| Compound | System | Functional | H–O bond length of the newly formed bond in the product [Å] | C–Cu bond length of the newly formed bond in the product [Å] |
|---|---|---|---|---|
| Cu2O(100) with a bridging OH density of 5.6 nm⁻², as a model of the native oxide on Cu | reaction AlMe3 → C3H8Al* + H* (by C-H scission; AlMe3 = trimethylaluminium), surface cell area 1.43 nm² | r2SCAN+rVV10 | 0.96 | 1.90 |